Sc$_2$SrSnO$_6$ (#146) | r2SCAN | lowest zone-center optical phonon frequency (negative if imaginary) 116.5 cm^-1 | mean electronic dielectric constant ε$_∞$ 4.086 | zero-frequency electronic refractive index (directional average) 2.021 | birefringence (n$_e$ − n$_o$) -0.068
Sr$_2$NiO$_2$F$_2$ (#139) | PBEsol | lowest zone-center optical phonon frequency (negative if imaginary) 123.3 cm^-1
Ti2ZnAl3 (P63/mmc) | PET-OMAD-S (machine-learned potential) | lowest zone-center optical phonon frequency (negative if imaginary) 76.90 cm^-1
Cs$_2$SrPbCl$_6$ (#225) | PET-MAD-S 1.6+D3(BJ) (machine-learned potential) | lowest zone-center optical phonon frequency (negative if imaginary) -81.29 cm^-1
IrCu$_3$ (#221) | LDA | lowest zone-center optical phonon frequency (negative if imaginary) 152.8 cm^-1
CdZn$_3$Se$_3$Te (#160) | PET-OMAD-S (machine-learned potential) | lowest zone-center optical phonon frequency (negative if imaginary) 29.86 cm^-1
MgRh$_5$ (#155), biaxial ε$_∥$ = -1.2%, (0001) plane | PBEsol | lowest zone-center optical phonon frequency (negative if imaginary) 120.9 cm^-1
La$_4$PAsSb$_2$ (#10), +1% [001] uniaxial strain | r2SCAN | lowest zone-center optical phonon frequency (negative if imaginary) 69.89 cm^-1
CuAlBi (P63mc) | PBEsol | lowest zone-center optical phonon frequency (negative if imaginary) 28.48 cm^-1
Y$_5$InN$_6$ (#10), biaxial ε$_∥$ = +0.8%, (010) plane | HSE06 | lowest zone-center optical phonon frequency (negative if imaginary) 82.00 cm^-1
Pt$_4$Cu (#87) | MACE-MPA-0 (machine-learned potential) | lowest zone-center optical phonon frequency (negative if imaginary) 82.43 cm^-1
Cu$_3$Ni$_2$ (#12), in the unit cell of Mo$_3$Ni$_2$ | HSE06 | lowest zone-center optical phonon frequency (negative if imaginary) 36.48 cm^-1
CdMg$_4$S$_2$Se$_3$ (#160) | r2SCAN | lowest zone-center optical phonon frequency (negative if imaginary) 33.76 cm^-1 | mean electronic dielectric constant ε$_∞$ 4.370 | zero-frequency electronic refractive index (directional average) 2.091 | birefringence (n$_e$ − n$_o$) -0.008
AuAgIn (#216) | PET-OMat-S (machine-learned potential) | lowest zone-center optical phonon frequency (negative if imaginary) 95.80 cm^-1
HfCuSi$_2$ (#129), biaxial ε$_∥$ = +2.4%, (001) plane | r2SCAN | lowest zone-center optical phonon frequency (negative if imaginary) 104.0 cm^-1
Zr$_3$Ag$_3$Cu$_2$ (#189) | r2SCAN | lowest zone-center optical phonon frequency (negative if imaginary) 87.44 cm^-1
K$_2$MnI$_5$Br (#107) | r2SCAN | lowest zone-center optical phonon frequency (negative if imaginary) -30.45 cm^-1
PdAl$_2$ (#225), +3.6% biaxial strain in (001), no Poisson relaxation | PBEsol | lowest zone-center optical phonon frequency (negative if imaginary) 205.8 cm^-1
CaNi$_2$AgZn$_2$ (#164) | PBEsol | lowest zone-center optical phonon frequency (negative if imaginary) 87.59 cm^-1
K$_2$NaInI$_4$ (#10) | r2SCAN | lowest zone-center optical phonon frequency (negative if imaginary) 28.03 cm^-1 | mean electronic dielectric constant ε$_∞$ 3.471 | zero-frequency electronic refractive index (directional average) 1.863
Na$_2$WOCl$_5$ (#107) | MACE-MPA-0 (machine-learned potential) | lowest zone-center optical phonon frequency (negative if imaginary) -59.85 cm^-1
LaAuGa$_6$ (#123) | PBEsol | lowest zone-center optical phonon frequency (negative if imaginary) 45.63 cm^-1 | e-ph resistivity at 300 K (I ∥ ab) 16.15 μΩ-cm | phonon-induced electrical resistivity in the c direction at 300 K 34.07 μΩ-cm | λ$_e$-ph 0.324 | electronic mean free path ℓ at 300 K 11.98 nm
LiZnSbO4 (I-4) | PBEsol | lowest zone-center optical phonon frequency (negative if imaginary) 137.1 cm^-1 | mean electronic dielectric constant ε$_∞$ 3.640 | zero-frequency electronic refractive index (directional average) 1.908
AgCu$_5$ (#65) | EAM (force field) | lowest zone-center optical phonon frequency (negative if imaginary) 104.5 cm^-1